Simulation summary

formula & space group & case & theory & remark & result \\
\hline
RhCo4Ga5 & P4/mmm & (110) surface, 6.1 Å film & PBEsol & doubtful & magnetic moment 0.12 Bohr magnetons per atom \\
intermetallic Mg4Rh5Zn & P4/mmm & neutral vacant Zn site (VZn), 40 atoms per supercell & PBEsol & - & DOS within ~0.4 eV of E_F 0.918 states/eV per atom \\
Sn2SiGe3(100) & I-4m2 & hydrogen-terminated film, 4.2 Å thick & PBEsol & - & calculated lowest direct bandgap 1.126 eV \\
Ag2SbBS4 & Pmn2_1 & neutral B-on-S antisite (BS) (site 1 of 3), 32 atoms per supercell & r²SCAN50 & - & calculated gap between the highest occupied and lowest unoccupied levels 2.869 eV; total magnetization of the cell 1 μ_B; maximum local spin moment 0.198 μ_B \\
TiBiSe2 & P-6m2 & (11-20) surface, 7.0 Å film & BEEF-vdW & - & DOS within ~0.2 eV of E_F 0.450 states/eV per atom; maximum local spin moment 0.004 μ_B \\
ScVO3 & R-3 & (11-20) surface, 7.7 Å film & HSE06 & doubtful: it includes the strain energy of another functional's geometry & surface energy σ 1.66 J/m² \\
magnesium lead tin selenide MgPb3Sn2Se6 & P3m1 & - & MS2 & doubtful: it includes the strain energy of another functional's geometry & E_f -0.59 eV/atom \\
Ba4Mg3Ag & P4/mmm & (110) surface, 5.9 Å film & HSE06 & doubtful: it includes the strain energy of another functional's geometry & surface energy σ 0.39 J/m² \\
Ag2TaPO6 & C2/m & - & PBE0 & - & calculated energy band gap 4.63 eV \\
PtGeSb(001) & P2_1/c & thickness t = 8.8 Å & r2SCAN & - & work function Φ 4.75 eV \\
MnNiN2 & I-42d & (110) surface, 9.0 Å film & HSE06 & doubtful: it includes the strain energy of another functional's geometry & surface energy σ 1.12 J/m² \\
francium nickel telluride Fr2Ni3Te4 & Fmmm & (110)-oriented surface, thickness t = 11.4 Å & r2SCAN & - & work function Φ 3.17 eV \\
Mg2PtPd3 & Cmmm & (010) surface, 6.1 Å film & HSE06 & - & calculated energy band gap 0.00 eV \\
Sn2Bi3InSe8 & C2/m & - & SevenNet-0 (machine-learned potential) & - & G_H 10.30 GPa; E_Hill 26.46 GPa; VRH Poisson's ratio 0.284 \\
strontium zinc chloride SrZnCl4 & I4_1/a & (001)-oriented surface, thickness t = 3.6 Å & HSE06 & - & IP 8.46 eV \\
hafnium selenide HfSe3 & P2_1/m & Si-for-Se substitution (SiSe) (site 1 of 3), 4.17% Si doping & r²SCAN+rVV10 & - & calculated gap between the highest occupied and lowest unoccupied levels 0.000 eV \\
TiGeN2O & Cc & (010) surface, 12.0 Å film & PBEsol & - & surface energy σ 1.41 J/m² \\
CrB-type ZrAl & - & Ta-for-Zr substitution (TaZr), on 1 of 12 sublattice sites & HSE06 & - & energy of substitution 0.60 eV \\
hafnium sulfide Hf3S & I-4 & - & r2SCAN & - & crystal density 12.58 g/cc; mean nearest-neighbour distance 2.641 Å; cell length a 10.75 Å; c lattice constant 5.190 Å; mean S–neighbor distance (9 nearest neighbors) 2.744 Å \\
intermetallic RhNiCu2(010) & C2/m & thickness t = 7.7 Å & BLYP & - & work function Φ 4.07 eV \\
zirconium nickel silicide Zr3Ni4Si2 & P-62m & (10-10)-oriented surface, thickness t = 21.8 Å & HSE06 & - & DOS within ~0.2 eV of E_F 0.609 states/eV per atom \\
Cd3Hg4STe6 & Cm & - & Stillinger-Weber (force field) & - & G_H 17.81 GPa; E_Hill 47.18 GPa; VRH Poisson's ratio 0.325; longitudinal sound velocity v_l (polycrystalline) 3.111 km s⁻¹; isotropic aggregate V_S 1.585 km s⁻¹; elastic-constant Debye temperature T_D 165.8 K \\
intermetallic Mo3Co3Al2 & R32 & - & SOGGA & - & DOS within ~0.2 eV of E_F 0.883 states/eV per atom \\
scheelite-type LuVO4 & - & Ca-for-Lu substitution (Ca_Lu), on 1 of 4 sublattice sites & r2SCAN & - & cell length a 4.993 Å; c lattice constant 11.10 Å; average bond length at the dopant site (8 nearest neighbors) 2.411 Å; volumetric strain based on volume per atom 1.928 % \\